[r²SCAN+D3(BJ)] LiScPdSn [F-43m], (110) surface, film thickness 9.1 Å: surface energy γ = 1.50 J/m2
[HISS+SOC] Cs2SeF4Cl2 [I4/m], (101) surface, film thickness 17.4 Å (remark: doubtful: it includes the strain energy of another functional's geometry): surface energy γ = 0.08 J/m2